Calculated properties

| Crystal | Symmetry | Case | Method | Remark | E$_{surf}$ [J m⁻²] |
|---|---|---|---|---|---|
| Y$_{2}$Rh$_{2}$In | Immm | (010) surface, 11.6 Å slab | DFT (r2SCAN) | - | 1.48 |
| Na2AgAuTe2 | P-6m2 | (11-20) surface, 9.3 Å film | DFT-PBEsol | - | 0.36 |
| NaLiSeO$_{4}$ | I$\bar{4}$ | (100) surface, 10.5 Å slab | hybrid DFT (HSE06) | - | 0.31 |
| Hf$_{8}$Si | I4/mmm | (100) surface, 18.6 Å slab | MS0 | doubtful: it includes the strain energy of another functional's geometry | 1.98 |
| SrCaNCl | R3m | (11$\bar{2}$0) surface, 7.5 Å slab | DFT-PBEsol | - | 0.83 |
| SrCu$_{4}$Sn$_{2}$ | I4/mcm | (101) surface, 11.2 Å slab | rev-vdW-DF2 | doubtful: it includes the strain energy of another functional's geometry | 0.92 |
| Ti3Zn2Ga | P4/mmm | (110) surface, 7.9 Å film | DFT (r2SCAN) | - | 1.79 |
| Au$_{5}$Zn$_{2}$Al$_{2}$ | C2/m | (110) surface, 8.2 Å slab | r²SCAN+SOC | doubtful: it includes the strain energy of another functional's geometry | 0.97 |
| Hg3STe2 | Cmc21 | (100) surface, 13.4 Å film | hybrid DFT (HSE06) | doubtful: it includes the strain energy of another functional's geometry | 0.08 |
| RuCo5Al6 | Cmmm | (010) surface, 6.0 Å film | hybrid DFT (HSE06) | doubtful: it includes the strain energy of another functional's geometry | 2.73 |
| Y$_{3}$Te$_{2}$Se | I4/mmm | (110) surface, 5.9 Å slab | hybrid DFT (HSE06) | doubtful: it includes the strain energy of another functional's geometry | 0.30 |
| Sr$_{2}$AgGa | Amm2 | (010) surface, 9.1 Å slab | DFT-PBEsol | - | 0.64 |
| Sc4C2SbTe | P-6m2 | (11-20) surface, 6.9 Å film | PET-MAD-S 1.6 (machine-learned potential) | - | 1.23 |
| MgHgZnS3 | Imm2 | (010) surface, 6.0 Å film | SG4 | doubtful: it includes the strain energy of another functional's geometry | 0.44 |
| RhIn$_{4}$ | P4/mmm | (001) surface, 12.0 Å slab | hybrid DFT (HSE06) | doubtful: it includes the strain energy of another functional's geometry | 0.58 |
| HfTiNbPd | P4mm | (110) surface, 6.9 Å slab | DFT (r2SCAN) | - | 2.06 |
| ZrAuIn | P6$_{3}$mc | (11$\bar{2}$0) surface, 9.1 Å slab | DFT (LDA) | doubtful: it includes the strain energy of another functional's geometry | 1.88 |
| HfNbSn | I4/mmm | (100) surface, 6.0 Å film | DFT-PBEsol | - | 2.10 |
| RbBi$_{2}$Br$_{7}$ | P$\bar{1}$ | (010) surface, 9.1 Å slab | DFT-PBEsol | - | 0.04 |
| Ru$_{5}$Pt$_{4}$ | I4/mmm | (100) surface, 8.1 Å slab | DFT-PBEsol | - | 2.99 |
| RhPdAs | P4/nmm | (100) surface, 5.8 Å slab | hybrid DFT (HSE06) | doubtful: it includes the strain energy of another functional's geometry | 1.42 |
| Ni$_{3}$InAl$_{2}$ | P4/mmm | (110) surface, 4.1 Å slab | GAM | doubtful: it includes the strain energy of another functional's geometry | 1.78 |
| La$_{2}$ScZn | P4mm | (110) surface, 10.0 Å slab | r²SCAN+SOC | doubtful: it includes the strain energy of another functional's geometry | 0.83 |
| LaPdGe$_{2}$Si | I4mm | (100) surface, 6.7 Å slab | HSE12s | doubtful: it includes the strain energy of another functional's geometry | 0.93 |
| RbInP | C2/m | (010) surface, 8.3 Å slab | hybrid DFT (HSE06) | - | 0.45 |
| Mg$_{6}$InGa$_{5}$ | C2/m | (010) surface, 19.3 Å slab | PET-MAD-S 1.6 (machine-learned potential) | doubtful | 0.71 |
| ZrAuGa | P6$_{3}$mc | (11$\bar{2}$0) surface, 6.5 Å slab | AM05 | doubtful: it includes the strain energy of another functional's geometry | 1.94 |
| BaYZn$_{2}$Ge$_{2}$ | P$\bar{3}$m1 | (11$\bar{2}$0) surface, 4.2 Å slab | r²SCAN+SOC | doubtful: it includes the strain energy of another functional's geometry | 1.00 |
| TiNbSb | I4mm | (100) surface, 3.5 Å slab | PET-MAD-S 1.6 (machine-learned potential) | - | 1.84 |
| Pd$_{3}$Au$_{4}$ | Immm | (010) surface, 9.8 Å slab | optB88-vdW | doubtful: it includes the strain energy of another functional's geometry | 1.56 |
| Mg$_{3}$Y$_{3}$RhPd$_{2}$ | P$\bar{6}$2m | (10$\bar{1}$0) surface, 6.3 Å slab | optPBE-vdW | doubtful: it includes the strain energy of another functional's geometry | 1.19 |
| Ca$_{3}$Al$_{2}$Si$_{2}$ | Immm | (010) surface, 4.5 Å slab | DFT (r2SCAN) | - | 0.91 |